{"formula": "ZrMnRu2", "sg": "P4/mmm", "xc": "DFT (r2SCAN)", "net magnetic moment [μB per atom]": 0.88}
{"formula": "Hf6FeAs2", "sg": "P-62m", "xc": "DFT (r2SCAN)", "electrons per atom (filled shells, Hf 5d)": 3.1, "band centre from the Fermi level (filled shells, Hf 5d) [eV]": -2.07, "electrons per atom (filled shells, Fe 3d)": 6.8, "band centre from the Fermi level (filled shells, Fe 3d) [eV]": -2.17, "electrons per atom (filled shells, As 4s)": 1.5, "band centre from the Fermi level (filled shells, As 4s) [eV]": -12.04}
{"formula": "orthorhombic B2 F1 Li6 O6 Rb1", "sg": "Pnma, orthorhombic", "xc": "hybrid DFT (HSE06)", "calculated least direct gap [eV]": 6.35, "calculated band gap with spin-orbit coupling [eV]": 6.22}
{"formula": "orthorhombic Al1 F3", "sg": "Cmmm, orthorhombic", "xc": "r2SCAN + spin-orbit coupling", "valence spin splitting [meV]": 0.00, "valence spin splitting coefficient α [eV Å]": 0.00, "conduction spin splitting [meV]": 0.00, "conduction spin splitting coefficient α [eV Å]": 0.00}